First-principles data

Formula & Space group & System & Theory & Remark & Result \\
\hline
Co3Fe2Ge & P-3m1 & - & MACE-MPA-0 (machine-learned potential) & - & bulk modulus 210 GPa \\
Pt2Si & P-62m & +6.75% shear strain between [1-100] and [0001] & BEEF-vdW & - & density of states within about 0.2 eV of the Fermi level 0.222 states/eV per atom; energy relative to the unstrained cell 18.23 meV/atom; shear stress 5.636 GPa \\
Rh3TiCa2 & R-3m & +1.2% biaxial strain in the (11-20) plane & PET-MAD-S 1.6 (machine-learned potential) & - & volume 18 Å³/atom \\
NiAg9Ta2 & I4/mmm & I4/mmm order with 67% unlike pairs & MACE-MPA-0 (machine-learned potential) & - & formation energy 0.5 eV/atom \\
Rb2SiF6 (rubidium fluosilicate) & Fm-3m & on the lattice of Cs2SiF6 & GW (G₀W₀@PBE) & - & computed band gap 10.8 eV \\
WAg4O5 & I4/m & - & PET-OMAD-S (machine-learned potential) & - & volume 13 Å³/atom \\
RbBrI6 & R-3m & - & r2SCAN meta-GGA & - & volume 49 Å³/atom \\
Bi2TaYO8 & Imm2 & - & r2SCAN meta-GGA & - & density 7.987 g/cm³; mean distance to the nearest neighbour 2.056 Å; lattice constant a 7.033 Å; lattice constant b 7.045 Å; lattice constant c 13.69 Å \\
TiTa3C4 & Pm-3m & - & r2SCAN meta-GGA & - & volume 11 Å³/atom \\
FeCaSrMgO6 & F-43m & - & HSE06 hybrid DFT & - & computed band gap 0.0 eV \\
In2AgAsS2 & I-4m2 & - & MS2 & - & formation energy -0.3 eV/atom \\
InLiLa & P63/mmc & - & PET-MAD-S 1.6 (machine-learned potential) & - & volume 26 Å³/atom \\
SnHgK2S4 & C2 & - & rSCAN & - & electron effective mass 0.36 m_e \\
Zr2Hf2C3O & R-3m & - & SOGGA11 & - & density of states within about 0.2 eV of the Fermi level 0.296 states/eV per atom \\
In5P2Sb3 & Immm & - & GAM & doubtful: it includes the strain energy of another functional's geometry & formation energy 0.4 eV/atom \\
W4Ta5 & P-3m1 & on the lattice of Cr5W4 & MS-PBEl & - & density of states within about 0.2 eV of the Fermi level 0.438 states/eV per atom \\